DFT results

formula & symmetry & system & functional & result \\
\hline
Mg$_{2}$TiGeO$_{6}$ & R3, rhombohedral & - & PBEsol & density 4.402 g/cm³; mean distance to the nearest neighbour 1.903 Å; lattice constant a 5.017 Å; lattice constant c 13.76 Å; mean distance from Ge to its 6 nearest neighbours 1.923 Å; mean distance from Ti to its 6 nearest neighbours 1.975 Å \\
Pd$_{3}$In$_{2}$PCl & R3m, rhombohedral & neutral indium on the chlorine site, 28-atom simulation cell & PBEsol & density of states within about 0.4 eV of the Fermi level 0.392 states/eV per atom \\
TiCo$_{2}$Al & P4/mmm, tetragonal & - & PBE & lattice constant a 4.112 Å; lattice constant c 2.930 Å \\
HgIn & R-3m & neutral O interstitial, 32-atom cell & LAK & density of states within about 0.4 eV of the Fermi level 0.379 states/eV per atom \\